Formula; Symmetry; Functional; Result
Sr3In2Ga9; Immm, orthorhombic; DFT (r2SCAN); "mean Sr Bader volume 19.3 Å^3; mean In Bader volume 26.1 Å^3; mean Ga Bader volume 22.8 Å^3"
Sc3RhPdPtGa3; P-6; DFT (r2SCAN); "mean Sc Bader volume 10.7 Å^3; mean Rh Bader volume 20.7 Å^3; mean Pd Bader volume 23.3 Å^3; mean Pt Bader volume 25.4 Å^3; mean Ga Bader volume 17.0 Å^3"
Sn6PTe3Se2; C2/m; r2SCAN+rVV10; "mean Sn Bader volume 23.8 Å^3; mean P Bader volume 26.1 Å^3; mean Te Bader volume 35.8 Å^3; mean Se Bader volume 29.6 Å^3"
Y2PdGa2; P4/mbm; DFT (r2SCAN); "mean Y Bader volume 16.5 Å^3; mean Pd Bader volume 26.9 Å^3; mean Ga Bader volume 22.6 Å^3"